wurtzite AlN, Al-site B complexed with N-site S (B(Al)–S(N)), charge 0, spin 1/2, about Cs symmetry, nucleus: Al with 4 N at 1.88 to 1.92 Å, 2.49 Å from the atom with the most spin, mean of 2 alike by DD-PBE0 on HSE06 geometries (remark: this charge is never the stable one; the isotropic part lacks core polarization) → isotropic ²⁷Al hyperfine coupling a -9.51 MHz, axial ²⁷Al hyperfine coupling b (A∥ = a + 2b) 5.45 MHz
α-Al2O3 [#167], Al-site Zn complexed with Al-site Zr (Zn(Al)–Zr(Al)), charge +1, spin 1/2, about C1 symmetry, nucleus: Al with 6 O at 1.85 to 2.02 Å, 2.02 Å from the atom with the most spin by HSE (remark: the isotropic part lacks core polarization) → isotropic ²⁷Al hyperfine coupling a -9.06 MHz, axial ²⁷Al hyperfine coupling b (A∥ = a + 2b) 0.80 MHz